Calculated properties

r²SCAN run on polar o-HfO2 with 3.12% of the cations replaced by Mg and 1.56% of the O sites left vacant as compensation, (111) film, -2% biaxial strain, Hf31MgO63 SQS cell, homogeneous polarization switching with polar and spacer layers interchanged (remark: not checked against measurements; the band's highest image may be no saddle) finished: ferroelectric switching energy barrier = 58.1 meV per formula unit
r2SCAN + T-matrix and Boltzmann transport run on 3C-silicon carbide, Al dopant on a Si site, charge -1, defect conc. 1E20 cm-3, w/o free-carrier scattering (remark: this method missed its lab check on dopants that give free carriers; the defect's scattering is probably a little low) finished: mode-averaged phonon-defect scattering rate at ν = 2 THz = 0.011 ns⁻¹, mode-averaged phonon-defect scattering rate at ν = 3 THz = 0.051 ns⁻¹, mode-averaged phonon-defect scattering rate at ν = 4 THz = 0.18 ns⁻¹, mode-averaged phonon-defect scattering rate at ν = 6 THz = 1.6 ns⁻¹, mode-averaged phonon-defect scattering rate at ν = 8 THz = 13 ns⁻¹, mode-averaged phonon-defect scattering rate at ν = 12 THz = 18 ns⁻¹
r2SCAN+rVV10 on r2SCAN geometries run on single Mo interstitial in H-free a-SiOC containing 9% C, +1 charge state, average over supercells (remark: not checked against measurements; the glass is a bond-switching model; a lower path may be missing) finished: migration energy barrier to a distance of 10 Å, referenced to the lowest site = 2.21 eV
optB88-vdW//rev-vdW-DF2 run on P2 on the Si-terminated (111) surface of CoSi2 (remark: the same calculation in rev-vdW-DF2 missed its lab check; some starts fell apart, so it may be short-lived) finished: ΔE_form (ref. PH3(g) and H2(g)) = -1.39 eV
GGA-PBEsol run on lanthanum-doped wurtzite Al0.75Sc0.25N (16.7% of cation sites), (0001) film, in-plane biaxial strain -2%, a single quasi-random Al28Sc12La8N48 configuration (remark: the same calculation in HSE06 missed its lab check) finished: computed band-gap energy (counting any defect levels) = 2.08 eV
PBE0-D3(BJ)//ωB97X-D3(BJ) run on gas-phase dissociative electron attachment e⁻ + Ge(allyl)Me3 → GeMe3 + allyl⁻ (remark: not checked against measurements) finished: minimum energy thermochemically required for the reaction at 0 K = 2.26 eV
HSE06 run on monoclinic HfO2 (P21/c), interstitial F next to interstitial H, net spin 1 μB at charge +1 and 0 μB at charge 0 (remark: the host also self-traps holes; such energies were too low in their lab check) finished: E_opt (vertical), hole photoionization to the valence band from charge +1 = 2.64 eV
r2SCAN + T-matrix and Boltzmann transport run on c-boron nitride, Ni dopant on a B site, neutral charge state, spin moment 3 μ_B, defect density 1×10²⁰ cm⁻³ (remark: this method missed its lab check; leaves out scattering by the defect's spin or reorientation) finished: average phonon-defect scattering rate at 3 THz due to force-constant changes only = 0.074 ns⁻¹, average phonon-defect scattering rate at 4 THz due to force-constant changes only = 0.25 ns⁻¹, average phonon-defect scattering rate at 6 THz due to force-constant changes only = 1.5 ns⁻¹, average phonon-defect scattering rate at 8 THz due to force-constant changes only = 6.6 ns⁻¹, average phonon-defect scattering rate at 12 THz due to force-constant changes only = 100 ns⁻¹, average phonon-defect scattering rate at 16 THz due to force-constant changes only = 120 ns⁻¹